{"compound": "Cu2Al2S3Te", "space_group": "#5", "method": "DFT-PBEsol", "remark": "doubtful", "static dielectric constant κ": 9.9}
{"compound": "Ta3MnRu2", "system": "(110) slab, ~9 Å thick", "method": "DFT-r2SCAN", "work function [eV]": 4.67}
{"compound": "KIrS2", "space_group": "#160", "system": "(11-20) face, 12.9 Å thick film", "method": "DFT-HSE06", "calculated band gap E_g [eV]": 1.31}
{"compound": "Mg2Cd2S3Se", "space_group": "#47", "method": "DFT-PBEsol", "bulk modulus K [GPa]": 79}
{"compound": "Hf4PdPtNi2Si4", "space_group": "#6", "method": "MACE-MPA-0 (machine-learned potential)", "polycrystalline transverse sound velocity [km/s]": 2.467, "θ_D^el [K]": 318.4}
{"compound": "CoPt3Cu2", "space_group": "#25", "system": "(110) face, 4.3 Å thick film", "method": "PBEsol+DMFT", "largest long-lived d-shell local moment in the paramagnetic state [μ_B]": 1.647, "largest unscreened (instantaneous) d-shell local moment [μ_B]": 1.901}
{"compound": "Ti6PtTe2", "space_group": "#189", "system": "(10-10) face, 18.7 Å thick film", "method": "v2-sregTM", "work function [eV]": 3.83}
{"compound": "Ta3V2N5", "space_group": "#187", "system": "O incorporated on the N sublattice (site 1 of 3), 1 in every 20 substituted", "method": "DFT-r2SCAN", "ΔE_sub [eV]": -1.13}
{"compound": "stannite CuZn2InS4", "space_group": "#121", "system": "(100) face, 13.6 Å thick film", "method": "MACE-MPA-0 (machine-learned potential)", "specific surface energy [J/m^2]": 0.90}
{"compound": "Ta2NbWC2", "space_group": "#156", "system": "(11-20) face, 4.6 Å thick film", "method": "PET-OMat-S (machine-learned potential)", "specific surface energy [J/m^2]": 3.16}
{"compound": "Ga2Se2Te", "space_group": "#9", "system": "neutral Te-site vacancy, supercell size: 40 atoms, reference: pure elements", "method": "PET-OMat-S (machine-learned potential)", "E_form [eV]": 2.14}
{"compound": "MgHgS2", "space_group": "#166", "system": "neutral native S interstitial, 28-atom supercell", "method": "DFT-PBEsol", "calculated widest gap in the density of states around E_F [eV]": 1.137, "calculated HOMO-LUMO gap [eV]": 1.137}
{"compound": "Co7Pd", "space_group": "#187", "system": "neutral H at an interstitial site, 24-atom supercell", "method": "DFT-PBEsol", "D(E) averaged from about 0.4 eV below to about 0.4 eV above E_F [states/eV per atom]": 0.868, "degree of spin polarisation around E_F [%]": -52.50, "net magnetic moment of the simulation cell (spin only) [μ_B]": 34.94, "largest local spin magnetic moment μ_spin [μ_B]": 1.725}
{"compound": "TaMoN", "space_group": "P4/nmm", "system": "Sn substituting for Ta, 1 in 8", "method": "SevenNet-l3i5 (machine-learned potential)", "ΔE_sub [eV]": 3.41}
{"compound": "Zr4NiPd3Bi4", "space_group": "#42", "method": "r2SCAN+D3(BJ)", "D(E) averaged from about 0.4 eV below to about 0.4 eV above E_F [states/eV per atom]": 0.678}
{"compound": "Pb2CdTe3", "space_group": "P-3m1", "system": "(11-20) surface, 11.1 Å film", "method": "r2SCAN+rVV10", "calculated band gap E_g [eV]": 0.94}
{"compound": "La4Co2ZnCd2", "space_group": "#6", "method": "DFT-r2SCAN", "ΔH_f [eV per atom]": -0.20}
{"compound": "TaCoNi", "space_group": "#107", "method": "PET-OMat-S (machine-learned potential)", "bulk modulus K [GPa]": 200}
{"compound": "LiMnO2", "space_group": "Fddd", "system": "Cd substituting for Li, 1 in 8", "method": "PBEsol+DMFT", "largest long-lived d-shell local moment in the paramagnetic state [μ_B]": 4.807, "largest unscreened (instantaneous) d-shell local moment [μ_B]": 4.826}
{"compound": "Hf4Mn2FeCo5", "space_group": "#12", "method": "DFT-HSE06", "magnetic moment [μ_B/atom]": 1.07}
{"compound": "Fe3Co3Pt2Ni2", "space_group": "P4mm", "system": "(110) surface, 3.9 Å film", "method": "EAM (force field)", "specific surface energy [J/m^2]": 2.08}
{"compound": "Sr2NiCu", "space_group": "#194", "system": "(10-10) face, 7.2 Å thick film", "method": "DFT-HSE06", "remark": "doubtful", "D(E) averaged from about 0.2 eV below to about 0.2 eV above E_F [states/eV per atom]": 0.710}
{"compound": "CaNi3Ag2", "space_group": "#65", "method": "DFT-r2SCAN", "V/N [Å³ per atom]": 16.0}
{"compound": "Ba3YNb2O9", "space_group": "#164", "system": "neutral Ba-site vacancy (site 1 of 2), supercell size: 30 atoms, reference: pure elements", "method": "PET-OMAD-S (machine-learned potential)", "E_form [eV]": 3.45}